Computed values

Fe3NiP2(100) slab (Pmn2_1, #31), 5.3 Å thin film; PBEsol; E_surf 2.39 J/m^2
TiAlO3 (R3c, #161); PBE; volume per atom 9.7 Å³ per atom
CaMnBi2(100) slab (P4/nmm, #129), 4.5 Å thin film; PBEsol (remark: not the ground state); work function φ 3.84 eV
PtNi3Si4 (Pmc2_1, #26), neutral Ni-on-Si antisite defect (Ni(Si)) (site 3 of 4), supercell size: 32 atoms; PBE; mean radial shift ⟨Δr⟩ of the defect's first neighbours (negative if inward) 0.035 angstrom; maximum displacement of a host atom from its unrelaxed position 0.209 angstrom
WMoSi4 (Cmmm), (100) surface, 4.6 Å film; PBE; density of states within about 0.2 eV of the Fermi energy 0.727 states/eV per atom
Ga6Te2SSe3, sheet; r2SCAN; mean 2D Young's modulus 73.37 N/m
ordered Na0.5Li0.5Cl(110) slab (P4/mmm, #123), 10.7 Å thin film; r2SCAN; conduction band minimum below the vacuum level 0.85 eV
Ni2Cu3Ag (Amm2, #38); EAM (force field); aggregate shear-wave velocity V_S 1.825 km/s; elastic-constant Debye temperature T_D 262.8 K
CdHgAsI(11-20) slab (R3m, #160), 4.4 Å thin film; LDA; conduction band minimum below the vacuum level 3.50 eV
tungsten, substitutional Nb (Nb(W)), 6.25% Nb-doped; PBE (remark: doubtful: the k-mesh, or the interpolation on it, may be too coarse); density of states within about 0.4 eV of the Fermi energy 0.445 states/eV per atom
ordered MoSe0.5S1.5 (Cm, #8), atomically thin sheet, 2L; HSE06 (remark: doubtful); ionization energy 5.69 eV
TiCo3, (111) film, about 8 Å thick; PBEsol; lattice parameter along the a axis 5.015 angstrom; average nearest-neighbor distance 2.455 angstrom; geometric thickness (center to center of the outermost atoms) 6.164 angstrom